First-principles data

We ran transition-state theory on rev-vdW-DF2//r²SCAN+rVV10 (no better than guessing on published processes) on the initial uptake of (2,4-dimethylpentadienyl)(ethylcyclopentadienyl)ruthenium after the inhibitor acetic acid (100 Pa; a layer with a one-molecule gap in each cell wherever it stays, which leaves SiOCH with none) on bare Ru(0001) versus methylated amorphous SiO₂ (a model of SiOCH), with 2.8 Si-CH₃ and 1.4 OH per nm² (10 Pa precursor partial pressure) (remark: this method missed its lab check on sticking probabilities; first steps on ideal surfaces, not a film's selectivity; one patch of a glass that a learned potential made; the limits are for a further step that takes 1 s or no time; the slab may have a lower form; this approach missed its lab check on selectivity; uptake on Ru(0001) is rough; uptake on SiOCH may be too low) and found that its lower bound on log10 of the ratio of uptake rates, Ru(0001) to SiOCH, at 150 °C is -8.2 and its upper limit of log10 of the uptake rate on Ru(0001) over that on SiOCH at 150 °C is -6.7.